First-principles data

1. a-Si3N4 with 4.3 NH2/nm² and 4.3 NH/nm², H2 adsorbed on a full inhibitor layer of hexafluoroacetylacetone (enol) (bound by Hhfac + NH2* → C5HO2F6* + NH3; 1.7 per nm²), supercell area of 1.16 nm²: r²SCAN+rVV10 (remark: this method missed its lab check on layers' densities and losses; one patch of a glass that a learned potential made; the slab has a lower form) non-dissociative adsorption energy (negative if bound) -0.06 eV